Computed values

Compound	Space group	lab value	Theory	Remark	Result
BiKTe2	No. 166	-	r²SCAN	-	hole effective mass in the heaviest direction 20.957 m_e; vertical energy spacing from the valence band edge to the next band below 0.49 eV; n-type Fermi surface complexity factor Nv*K* 1.8
MgCa3Si2	No. 11	-	r²SCAN	-	hole effective mass in the heaviest direction 1.02 m_e; m*_DOS,h 0.61 m_e; vertical energy spacing from the valence band edge to the next band below 0.31 eV; smallest separation ΔE_min to the next band for near-edge hole states 0.12 eV; electron vs. hole anisotropy contrast 44.2; max(⟨me*⟩, ⟨mh*⟩) 0.45 m_e
NbTaSe2Cl2	No. 31	-	r²SCAN	-	hole effective mass in the heaviest direction 2.67 m_e; vertical energy spacing from the valence band edge to the next band below 0.84 eV; smallest separation ΔE_min to the next band for near-edge hole states 0.26 eV; average in-plane hole effective mass (r2SCAN) 0.50 m_e
Mn3SeS2	No. 139	-	r2SCAN+rVV10	-	hole effective mass in the heaviest direction 1.44 m_e; vertical energy spacing from the valence band edge to the next band below 0.11 eV; minimum energy separation to the next conduction band for states near the CBM 0.10 eV; smallest separation ΔE_min to the next band for near-edge hole states 0.06 eV
orthorhombic GaLaO3	-	-	r²SCAN	-	hole effective mass in the heaviest direction 2.34 m_e; vertical energy spacing from the valence band edge to the next band below 0.00 eV; minimum energy separation to the next conduction band for states near the CBM 0.50 eV; smallest separation ΔE_min to the next band for near-edge hole states 0.00 eV; energy separation between the CBM and the opposite-spin conduction band edge 0.00 eV; energy separation between the VBM and the opposite-spin valence band edge 0.00 eV
HfLi2O3	No. 12	-	r2SCAN+rVV10	-	hole effective mass in the heaviest direction 4.00 m_e; vertical energy spacing from the valence band edge to the next band below 0.25 eV; minimum energy separation to the next conduction band for states near the CBM 0.74 eV; smallest separation ΔE_min to the next band for near-edge hole states 0.04 eV; energy separation between the CBM and the opposite-spin conduction band edge 0.00 eV; energy separation between the VBM and the opposite-spin valence band edge 0.00 eV
ZnNaAs	No. 62	-	r2SCAN+rVV10	-	hole effective mass in the heaviest direction 0.91 m_e; vertical energy spacing from the valence band edge to the next band below 0.03 eV; minimum energy separation to the next conduction band for states near the CBM 0.15 eV; smallest separation ΔE_min to the next band for near-edge hole states 0.00 eV; max(⟨me*⟩, ⟨mh*⟩) 0.70 m_e
AsTeCl	No. 12	-	r2SCAN+rVV10	-	hole effective mass in the heaviest direction 2.72 m_e; vertical energy spacing from the valence band edge to the next band below 1.33 eV; minimum energy separation to the next conduction band for states near the CBM 1.34 eV; smallest separation ΔE_min to the next band for near-edge hole states 1.05 eV; max(⟨me*⟩, ⟨mh*⟩) 0.52 m_e; electron vs. hole anisotropy contrast 13.4
kyawthuite (BiSbO4)	C2/c	-	r²SCAN	-	hole effective mass in the heaviest direction 9.98 m_e; vertical energy spacing from the valence band edge to the next band below 0.26 eV; minimum energy separation to the next conduction band for states near the CBM 0.74 eV; smallest separation ΔE_min to the next band for near-edge hole states 0.10 eV; max(⟨me*⟩, ⟨mh*⟩) 2.52 m_e; heavier-to-lighter carrier mean effective mass ratio 3.34
Y2CaO3Te	No. 136	-	r²SCAN	or more	hole effective mass in the heaviest direction 50 m_e
GaSe	No. 10	GaSe (phase not stated): hole mass = 0.5 m_e (density-of-states, approximate value, p-type, Hall constant)	r2SCAN+rVV10	-	hole effective mass in the heaviest direction 2.03 m_e; vertical energy spacing from the valence band edge to the next band below 0.96 eV; minimum energy separation to the next conduction band for states near the CBM 0.54 eV; smallest separation ΔE_min to the next band for near-edge hole states 0.23 eV; mean valence-band hole mass parallel to the layers 1.29 m_e
TlSbS2	C2/c	-	r²SCAN	-	hole effective mass in the heaviest direction 1.17 m_e; m*_DOS,h 1.14 m_e; vertical energy spacing from the valence band edge to the next band below 0.15 eV; smallest separation ΔE_min to the next band for near-edge hole states 0.00 eV; max(me*, mh*) over all directions 1.17 m_e
CaInSeBr3	P3m1	-	r2SCAN+rVV10	or more	hole effective mass in the heaviest direction 50 m_e
chalcopyrite FeCuS2	-	-	r2SCAN+rVV10	-	hole effective mass in the heaviest direction 2.43 m_e; vertical energy spacing from the valence band edge to the next band below 0.07 eV; minimum energy separation to the next conduction band for states near the CBM 0.14 eV; smallest separation ΔE_min to the next band for near-edge hole states 0.00 eV
Si7AsH7	Pm	-	r2SCAN+rVV10	-	hole effective mass in the heaviest direction 12.33 m_e; vertical energy spacing from the valence band edge to the next band below 0.03 eV; minimum energy separation to the next conduction band for states near the CBM 0.15 eV; smallest separation ΔE_min to the next band for near-edge hole states 0.02 eV; energy separation between the CBM and the opposite-spin conduction band edge 0.00 eV; energy separation between the VBM and the opposite-spin valence band edge 0.00 eV
SnNaN	No. 186	-	r²SCAN	-	hole effective mass in the heaviest direction 3.15 m_e; vertical energy spacing from the valence band edge to the next band below 0.92 eV; minimum energy separation to the next conduction band for states near the CBM 1.37 eV; smallest separation ΔE_min to the next band for near-edge hole states 0.46 eV; r2SCAN-calculated average conduction-band effective mass parallel to the layers 0.23 m_e
AuCuCl4	No. 15	-	r²SCAN	-	hole effective mass in the heaviest direction 29.86 m_e; vertical energy spacing from the valence band edge to the next band below 0.04 eV; minimum energy separation to the next conduction band for states near the CBM 0.35 eV; smallest separation ΔE_min to the next band for near-edge hole states 0.00 eV; limited conduction-band density-of-states mass md from r²SCAN 1.30 m_e
SnMg5Sb2	No. 166	-	r2SCAN+rVV10	-	hole effective mass in the heaviest direction 0.65 m_e; vertical energy spacing from the valence band edge to the next band below 0.02 eV; minimum energy separation to the next conduction band for states near the CBM 0.78 eV; smallest separation ΔE_min to the next band for near-edge hole states 0.00 eV; n-type Fermi surface complexity factor Nv*K* 3.6
rock salt MgTe	-	-	r2SCAN+rVV10	-	hole effective mass in the heaviest direction 0.58 m_e; vertical energy spacing from the valence band edge to the next band below 0.00 eV; minimum energy separation to the next conduction band for states near the CBM 2.46 eV; smallest separation ΔE_min to the next band for near-edge hole states 0.00 eV
Cu2BaO2	No. 12	-	r²SCAN	-	hole effective mass in the heaviest direction 5.87 m_e; m*_DOS,h 1.28 m_e; vertical energy spacing from the valence band edge to the next band below 0.76 eV; smallest separation ΔE_min to the next band for near-edge hole states 0.67 eV
Zn4CaO5	No. 82	-	r²SCAN	-	hole effective mass in the heaviest direction 2.69 m_e; vertical energy spacing from the valence band edge to the next band below 0.00 eV; minimum energy separation to the next conduction band for states near the CBM 4.15 eV; smallest separation ΔE_min to the next band for near-edge hole states 0.00 eV
beta-NaFeO2-type MgSiN2	-	-	r²SCAN	-	hole effective mass in the heaviest direction 3.16 m_e; vertical energy spacing from the valence band edge to the next band below 0.00 eV; minimum energy separation to the next conduction band for states near the CBM 1.08 eV; smallest separation ΔE_min to the next band for near-edge hole states 0.00 eV; energy separation between the CBM and the opposite-spin conduction band edge 0.00 eV; energy separation between the VBM and the opposite-spin valence band edge 0.00 eV
FeCr2Se4	C2/m	-	r²SCAN	-	hole effective mass in the heaviest direction 1.98 m_e; vertical energy spacing from the valence band edge to the next band below 0.32 eV; minimum energy separation to the next conduction band for states near the CBM 0.00 eV; smallest separation ΔE_min to the next band for near-edge hole states 0.03 eV
K2TiB2O6	No. 166	-	r²SCAN	-	hole effective mass in the heaviest direction 44.73 m_e; vertical energy spacing from the valence band edge to the next band below 0.48 eV; minimum energy separation to the next conduction band for states near the CBM 0.45 eV; smallest separation ΔE_min to the next band for near-edge hole states 0.41 eV